{"compound": "reaction Ni(CH2CHCH2)(Cp)* → Ni(cyclo[CCHCHCHCH])(CH2CHCH2)* + H* on Ni-terminated δ-Ni2Si(100) (axes b < a < c)", "method": "r2SCAN+rVV10//rev-vdW-DF2", "remark": "this method puts whole depositions too far uphill", "reaction energy for separately adsorbed reactants and products [eV]": 0.16}
{"compound": "the gas-phase reaction BiCl2(NCO) → BiCl2 + NCO", "method": "PBE0-D3(BJ)", "length of the Bi-N bond to the dissociating ligand before dissociation [angstrom]": 2.116, "total Wiberg-Mayer bond index to the leaving ligand": 0.73, "compliance-based force constant of the bond that breaks [N/m]": 225, "Σq_Bader over the atoms of the leaving ligand, reactant state [e]": -0.58, "unrelaxed electronic dissociation energy [kJ/mol]": 315}